First-principles data

a single Nb adatom on W(110); transition-state theory on RPBE with r2SCAN+rVV10's prefactor (remark: the same calculation in r2SCAN+rVV10 missed its lab check on barriers); hopping rate per path in the easiest direction at 25 °C: 62 s⁻¹; hopping rate per path in the easiest direction at 100 °C: 7700 s⁻¹; hopping rate per path in the easiest direction at 250 °C: 1.9e+06 s⁻¹; hopping rate per path in the easiest direction at 400 °C: 4e+07 s⁻¹